t-BaTiO3(001) (space group P4mm) between TiN(001) electrodes in short circuit, 16 cation planes thick, ending in TiO2 below and BaO above, rock-salt TiN strained to fit the film, abrupt single-domain model, polarized toward the top interface, at the interface that the polarization points away from / r2SCAN+rVV10 (remark: not checked against measurements; the electrode is strained by up to 6.1%) / O(film)–Ti(electrode) contacts per unit interface area: 12.7 per nm² / shortest O(film)–Ti(electrode) distance: 2.02 Å / average O(film)–Ti(electrode) contact distance: 2.03 Å / Ti(film)–N(electrode) contacts per unit interface area: 6.4 per nm² / shortest Ti(film)–N(electrode) distance: 2.14 Å / average Ti(film)–N(electrode) contact distance: 2.14 Å
a shorted capacitor of polar (Pca21) Hf0.5Zr0.5O2 (001) between Ti-ended TiN(111) electrodes, 8 cation planes thick, ordered alloy, at -1% biaxial strain, rock-salt TiN strained to fit the film, abrupt single-domain model, polarization counted from cubic fluorite, at the interface that the polarization points toward / r2SCAN+rVV10 (remark: not checked against measurements) / O(film)–Ti(electrode) contacts per unit interface area: 15.5 per nm² / shortest O(film)–Ti(electrode) distance: 1.94 Å / average O(film)–Ti(electrode) contact distance: 2.13 Å / Zr(film)–Ti(electrode) contacts per unit interface area: 15.5 per nm² / shortest Zr(film)–Ti(electrode) distance: 2.80 Å / average Zr(film)–Ti(electrode) contact distance: 3.37 Å
a shorted capacitor of polar (Pca21) HfO2 (001) between Ti-ended TiN(111) electrodes, 6 cation planes thick, rock-salt TiN strained to fit the film, abrupt single-domain model, polarization counted from cubic fluorite, at the interface that the polarization points toward / r2SCAN+rVV10 (remark: not checked against measurements) / O(film)–Ti(electrode) contacts per unit interface area: 12.7 per nm² / shortest O(film)–Ti(electrode) distance: 1.98 Å / average O(film)–Ti(electrode) contact distance: 2.12 Å / Hf(film)–Ti(electrode) contacts per unit interface area: 28.0 per nm² / shortest Hf(film)–Ti(electrode) distance: 2.84 Å / average Hf(film)–Ti(electrode) contact distance: 3.30 Å
a shorted capacitor of polar (Pca21) ZrO2 (001) between Ti(0001) electrodes, 8 cation planes thick, hcp Ti strained to fit the film, abrupt single-domain model, polarization counted from cubic fluorite, at the interface that the polarization points toward / r2SCAN+rVV10 (remark: not checked against measurements; the film became distorted at an interface; the film reconstructed here) / O(film)–Ti(electrode) contacts per unit interface area: 22.5 per nm² / shortest O(film)–Ti(electrode) distance: 2.03 Å / average O(film)–Ti(electrode) contact distance: 2.16 Å / Zr(film)–Ti(electrode) contacts per unit interface area: 26.3 per nm² / shortest Zr(film)–Ti(electrode) distance: 2.90 Å / average Zr(film)–Ti(electrode) contact distance: 3.29 Å
(001)-oriented polar orthorhombic Hf0.5Zr0.5O2 (space group Pca2_1) between short-circuited titanium-terminated TiB2(0001) electrodes, 8 cation planes thick, ordered alloy, AlB2-type TiB2 strained to fit the film, abrupt single-domain model, polarization counted from cubic fluorite, at the interface that the polarization points away from / r2SCAN+rVV10 (remark: not checked against measurements) / O(film)–Ti(electrode) contacts per unit interface area: 22.7 per nm² / shortest O(film)–Ti(electrode) distance: 2.05 Å / average O(film)–Ti(electrode) contact distance: 2.16 Å / Zr(film)–Ti(electrode) contacts per unit interface area: 13.9 per nm² / shortest Zr(film)–Ti(electrode) distance: 2.99 Å / average Zr(film)–Ti(electrode) contact distance: 3.48 Å